Computed values

When the reaction Rh(EtCp)(CO)2* + O* → Rh(cyclo[C(CHCH3)CHCHCHCH])(CO)2* + OH* on Rh(111) precovered with 7.6 O per nm² (1.57 nm² cell) is calculated with harmonic transition-state theory on r2SCAN+rVV10//rev-vdW-DF2 (remark: the same calculation in rev-vdW-DF2 missed its lab check on clean surfaces' barriers; the layer rearranges into a higher form than its reference, and a lower one may exist; the layer has a lower arrangement that the search missed; the search may have missed a lower arrangement of the layer; the slab's lower magnetic state isn't used; may be too fast, as any rise to the separated fragments isn't counted), the base-10 logarithm of the per-site forward rate constant in s⁻¹ at 200 °C and unit coverages is 6.0, the base-10 logarithm of the per-site forward rate constant in s⁻¹ at 300 °C and unit coverages is 7.1 and the base-10 logarithm of the per-site forward rate constant in s⁻¹ at 400 °C and unit coverages is 7.9. When N$_2$H$_4$* → 2 NH$_2$* on acac-precovered Ir(111) (1.9 acac/nm²) (1.61 nm² cell, acac: acetylacetonate) is calculated with harmonic transition-state theory on optB88-vdW//rev-vdW-DF2 (remark: the same calculation in rev-vdW-DF2 missed its lab check on clean surfaces' barriers), the log10(k$_f$/s⁻¹) at 200 °C is 11.0, the log10(k$_f$/s⁻¹) at 300 °C is 11.2, the log10(k$_f$/s⁻¹) at 400 °C is 11.3 and the log10 of the reverse rate constant in s⁻¹ at 300 °C, per site at unit coverages is 3.1. We ran harmonic transition-state theory on rev-vdW-DF2 on the reaction SiH(CH3)3* → Si(CH3)3* + H* on Ru(0001) precovered with 9.8 O per nm² (1.02 nm² cell) (remark: this method missed its lab check on clean surfaces' barriers; may be too fast, as any rise to the separated fragments isn't counted) and found that its log10(k$_f$/s⁻¹) at 200 °C is 9.4, its log10(k$_f$/s⁻¹) at 300 °C is 9.9 and its log10(k$_f$/s⁻¹) at 400 °C is 10.2.